{"compound": "Sr2Sb", "space_group": "I4/mmm", "system": "electrons", "method": "r2SCAN with spin–orbit coupling", "remark": "The undoped crystal's own electrons and holes change the coefficient by 10 μV/K or more up to 10²⁰ per cm³ at 300 K, up to 10²¹ at 600 K and up to 10²¹ at 900 K, and the second set's often at heavier doping and lower temperature too. Those values, of which some even have their sign reversed, hang on the overlap, and on giving electrons and holes the same relaxation time. r2SCAN can close a real gap. HSE06 gives these bands no gap", "Seebeck coefficient at 900 K (doping 1e+18 per cm³) [μV/K]": -12, "Seebeck coefficient at 900 K (doping 1e+19 per cm³) [μV/K]": -12, "Seebeck coefficient at 900 K (doping 1e+20 per cm³) [μV/K]": -16, "Seebeck coefficient at 900 K (doping 1e+21 per cm³) [μV/K]": -48}
{"compound": "ZrCu2SeS2", "space_group": "C2/m", "method": "r2SCAN with spin–orbit coupling", "remark": "The undoped crystal's own electrons and holes change the coefficient by 10 μV/K or more up to 10¹⁸ per cm³ at 600 K and up to 10¹⁹ at 900 K, and the second set's often at heavier doping and lower temperature too. Those values hang on the gap, and on giving electrons and holes the same relaxation time. r2SCAN usually makes a gap too narrow. HSE06 gives these bands a gap of 1.23 eV", "undoped conductivity over relaxation time (600 K) [×10¹⁸ per Ω m s]": 0.0071, "undoped conductivity over relaxation time (900 K) [×10¹⁸ per Ω m s]": 0.12}
{"compound": "famatinite-type Cu3SbSe4", "method": "r²SCAN", "superconducting temperature at other mu star (0.10) [K]": 0.00, "superconducting temperature at other mu star (0.16) [K]": 0.00}
{"compound": "Mg6Se5S", "space_group": "C2/m", "system": "positive charge carriers (holes)", "method": "HSE06 with spin–orbit coupling", "highest power factor over relaxation time (with a coefficient of at least 100 microvolt per K, 300 K) [×10¹⁰ W/(m K² s)]": 12}